First-principles data

low-density amorphous InGaZnO$_{4}$ (5.53 g/cm³), O atom (bonded to 1 In and 2 Ga; 2.81 Å from the defect) at interstitial H (charge -1; as a hydroxyl; nearest metals Ga at 2.2 Å, Zn at 2.4 Å, In at 2.7 Å, Ga at 2.8 Å and Zn at 2.9 Å) by r2SCAN (remark: not checked against measurements; a learned potential made the glass; metals trap two of the electrons, and in HSE06 such forms are almost never as stable as charge +1; includes a lasting rearrangement of the glass; without the cell's charged background, about 0.2 eV higher per unit of positive charge; with the core hole its sign may differ) → O 1s binding energy shift in the initial-state approximation, relative to the O mean in the pristine film -0.33 eV, initial-state O 1s core-level binding energy shift relative to the same atom in the defect-free structure -0.41 eV
amorphous multicomponent oxide with In, Ga and Zn cations in a mole ratio of 5:1:3, O atom (bonded to 2 In and 2 Zn; 3.92 Å from the defect) at interstitial H (charge +1; as a hydroxyl; nearest metals In at 2.5 Å, In at 2.6 Å, In at 2.7 Å, In at 2.7 Å and In at 3.0 Å) by r2SCAN (remark: not checked against measurements; a learned potential made the glass; without the cell's charged background, about 0.2 eV higher per unit of positive charge; with the core hole its sign may differ) → O 1s binding energy shift in the initial-state approximation, relative to the O mean in the pristine film -0.14 eV, initial-state O 1s core-level binding energy shift relative to the same atom in the defect-free structure 0.21 eV